Calculated properties

| crystal | system | theory | remark | result |
|---|---|---|---|---|
| reaction Cu(hfac)(cod)* → Cu(cod)* + hfac* on Al-terminated θ-CuAl2(001) precovered with 3.8 C2H5 per nm² | 1.83 nm² cell, cod: 1,5-cyclooctadiene, hfac: hexafluoroacetylacetonate | harmonic transition-state theory on RPBE//rev-vdW-DF2 | the layer rearranges into a higher form than its reference, and a lower one may exist; may be too fast, as any rise to the separated fragments isn't counted | log10 of the reaction probability per collision from the gas (300 °C, if the layer doesn't block it) -18.9 |
| surface reaction MoO$_{2}$F$_{2}$_ads → MoOF$_{2}$_ads + O_ads on Mo(110) with 10.7 × 10¹⁴ cm⁻² of preadsorbed CO | in-plane cell area 1.12 nm² | harmonic transition-state theory on RPBE//rev-vdW-DF2 | the layer rearranges into a higher form than its reference, and a lower one may exist; any barrier to entering the layer is left out; may be too fast, as any rise to the separated fragments isn't counted | log10 of the reaction probability per collision from the gas (300 °C, if the layer doesn't block it) -19.8 |
| elementary step RuCl2(CO)3* → RuCl2(CO)2* + CO* over Ru(0001) in the presence of 7.9 preadsorbed NH species per nm² | surface cell area 1.02 nm² | harmonic transition-state theory on rev-vdW-DF2 | this method missed its lab check on clean surfaces' barriers; the barrier may be too high, as the path starts above the reactants' lowest state; the layer rearranges into a higher form than its reference, and a lower one may exist; may be too fast, as any rise to the separated fragments isn't counted | log10 of the reaction probability per collision from the gas (300 °C, if the layer doesn't block it) 0.0 |
| RuF5* dissociating into RuF4* and F* on Ru/Si-terminated RuSi (CsCl type) (110) precovered with 16.5 Ru per square nanometre | surface cell area 0.97 nm² | harmonic transition-state theory on r²SCAN+rVV10//rev-vdW-DF2 | the same calculation in rev-vdW-DF2 missed its lab check on clean surfaces' barriers; may be too fast, as any rise to the separated fragments isn't counted | log10 of the reaction probability per collision from the gas (300 °C) 0.0 |
| reaction Ni(iPr-amd)2* → Ni(iPr-amd)* + iPr-amd* on Al/Ni-terminated NiAl(110) precovered with 3.0 C2H5 per nm² | 1.64 nm² cell, iPr-amd: N,N'-diisopropylacetamidinate | harmonic transition-state theory on RPBE//rev-vdW-DF2 | the surface itself rearranges; any barrier to entering the layer is left out; DFT didn't follow the whole path; may be too fast, as any rise to the separated fragments isn't counted | log10 of the reaction probability per collision from the gas (300 °C, if the layer doesn't block it) -38.2 |
| F transfer to the surface (WOF$_{4}$* → WOF$_{3}$* + F*) on the Si-terminated (112) slab of tetragonal WSi$_{2}$ with a preadsorbed O layer of 12.1 atoms nm⁻² | in-plane cell area 1.24 nm² | harmonic transition-state theory on r²SCAN+rVV10//rev-vdW-DF2 | the same calculation in rev-vdW-DF2 missed its lab check on clean surfaces' barriers; the barrier may be too high, as the path starts above the reactants' lowest state; the surface itself rearranges; the layer rearranges into a higher form than its reference, and a lower one may exist; may include a further rebuilding of the surface; DFT didn't follow the whole path; an earlier saddle may be higher | log10 of the reaction probability per collision from the gas (300 °C, if the layer doesn't block it) 0.0 |
| surface reaction CH$_{3}$OH_ads → CH$_{3}$O_ads + H_ads on Ir(211) with 1.8 × 10¹⁴ cm⁻² of preadsorbed CH$_{2}$CHCH$_{2}$ | in-plane cell area 1.09 nm² | harmonic transition-state theory on rev-vdW-DF2 | this method missed its lab check on clean surfaces' barriers; any barrier to entering the layer is left out | log10 of the reaction probability per collision from the gas (300 °C, if the layer doesn't block it) -0.3 |
| CH$_{3}$CH$_{2}$I* → CH$_{2}$CH$_{2}$I* + H* on Rh(111) at an hfac precoverage of 1.3 nm⁻² | 1.57 nm² cell, hfac: hexafluoroacetylacetonate | harmonic transition-state theory on rev-vdW-DF2 | this method missed its lab check on clean surfaces' barriers; any barrier to entering the layer is left out; further bonds break past the saddle | log10 of the reaction probability per collision from the gas (300 °C, if the layer doesn't block it) 0.0 |
| reaction Ni(tmeda)Cl2* → NiCl2* + tmeda* on Ni/Si-terminated NiSi(111) precovered with 5.2 CH3 per nm² | 1.54 nm² cell, tmeda: tetramethylethylenediamine | harmonic transition-state theory on RPBE//rev-vdW-DF2 | DFT didn't follow the whole path; may be too fast, as any rise to the separated fragments isn't counted; may be bound too weakly, as this method favours another spin | log10 of the reaction probability per collision from the gas (300 °C, if the layer doesn't block it) -23.7 |
| the reaction SiH3CH3* → SiH2CH3* + H* on Si-terminated TaSi2(10-12) precovered with 15.7 F per nm² | 1.53 nm² cell | harmonic transition-state theory on rev-vdW-DF2 | this method missed its lab check on clean surfaces' barriers; the layer has a lower arrangement that the search missed; the surface itself rearranges; counts from the reactant's rearranged layer; the search may have missed a lower arrangement of the layer; may include a further rebuilding of the surface; any barrier to entering the layer is left out | log10 of the reaction probability per collision from the gas (300 °C, if the layer doesn't block it) -5.9 |
| reaction Al(N(CH3)2)3* → Al(N(CH3)2)2* + N(CH3)2* on Al/Sc-terminated Al3Sc(111) precovered with 3.4 N(CH3)2 per nm² | in-plane cell area 2.03 nm² | harmonic transition-state theory on r²SCAN+rVV10//rev-vdW-DF2 | the same calculation in rev-vdW-DF2 missed its lab check on clean surfaces' barriers; the layer rearranges into a higher form than its reference, and a lower one may exist; any barrier to entering the layer is left out; may be too fast, as any rise to the separated fragments isn't counted | log10 of the reaction probability per collision from the gas (300 °C, if the layer doesn't block it) -7.6 |
| reaction Si2Cl6* → 2 SiCl3* on Ni-terminated δ-Ni2Si(100) (axes b < a < c) precovered with 3.8 CO per nm² | in-plane cell area 1.05 nm² | harmonic transition-state theory on RPBE//rev-vdW-DF2 | the layer rearranges into a higher form than its reference, and a lower one may exist; DFT didn't follow the whole path; may be too fast, as any rise to the separated fragments isn't counted | log10 of the reaction probability per collision from the gas (300 °C, if the layer doesn't block it) -31.7 |
| elementary step AlCl3* → AlCl2* + Cl* on Al3Ta(110) (Al termination) with CH3O pre-adsorbed at 8.6 per nm² | surface cell area 1.4 nm² | harmonic transition-state theory on r²SCAN+rVV10//rev-vdW-DF2 | the same calculation in rev-vdW-DF2 missed its lab check on clean surfaces' barriers; the saddle has no imaginary mode on a rigid slab; the surface itself rearranges; counts from the reactant's rearranged layer; the top may be too high, as its layer is in a higher form than the reactant's; may be too fast, as any rise to the separated fragments isn't counted | log10 of the reaction probability per collision from the gas (300 °C, if the layer doesn't block it) -13.0 |
| step Al(CH$_{3}$)$_{2}$Cl* → Al(CH$_{3}$)$_{2}$* + Cl* on Cl-precovered RhAl(110) (Al/Rh termination, 5.9 Cl nm⁻²) | in-plane cell area 1.01 nm² | harmonic transition-state theory on rev-vdW-DF2 | this method missed its lab check on clean surfaces' barriers; only an estimate, as no saddle converged; may be too fast, as any rise to the separated fragments isn't counted | log10 of the reaction probability per collision from the gas (300 °C, if the layer doesn't block it) -4.1 |
| SiH$_{2}$Cl$_{2}$* ⟶ SiHCl$_{2}$* + H* on a 10.2 nm⁻² F-precovered, Si-terminated IrSi(011) surface (b < a < c) | in-plane cell area 1.57 nm² | harmonic transition-state theory on RPBE//rev-vdW-DF2 | the layer has a lower arrangement that the search missed; the surface itself rearranges; counts from the reactant's rearranged layer; the search may have missed a lower arrangement of the layer; may include a further rebuilding of the surface | log10 of the reaction probability per collision from the gas (300 °C, if the layer doesn't block it) -18.4 |
| H transfer from adsorbed SiH$_{3}$N(CH$_{3}$)$_{2}$ to the surface, leaving adsorbed SiH$_{2}$N(CH$_{3}$)$_{2}$, on Si-terminated C54-TiSi$_{2}$(111) already bearing 3.7 N(CH$_{3}$)$_{2}$ per square nanometer | in-plane cell area 1.36 nm² | harmonic transition-state theory on r²SCAN+rVV10//rev-vdW-DF2 | the same calculation in rev-vdW-DF2 missed its lab check on clean surfaces' barriers; the layer rearranges into a higher form than its reference, and a lower one may exist; any barrier to entering the layer is left out; may be too fast, as any rise to the separated fragments isn't counted | log10 of the reaction probability per collision from the gas (300 °C, if the layer doesn't block it) -7.4 |
| Cl transfer to the surface (MoCl$_{4}$* → MoCl$_{3}$* + Cl*) on the Si-terminated (112) slab of tetragonal MoSi$_{2}$ with a preadsorbed I layer of 5.6 atoms nm⁻² | in-plane cell area 1.24 nm² | harmonic transition-state theory on r²SCAN+rVV10//rev-vdW-DF2 | the same calculation in rev-vdW-DF2 missed its lab check on clean surfaces' barriers; the barrier may be too high, as the path starts above the reactants' lowest state; the saddle has no imaginary mode on a rigid slab; the surface itself rearranges; the layer rearranges into a higher form than its reference, and a lower one may exist; the search may have missed a lower arrangement of the layer; may be too fast, as any rise to the separated fragments isn't counted | log10 of the reaction probability per collision from the gas (300 °C, if the layer doesn't block it) -8.9 |